Calculations on Pd3Bi (I4/mmm) with DFT (PBEsol) yield a Debye temperature from elastic constants of 205.2 K.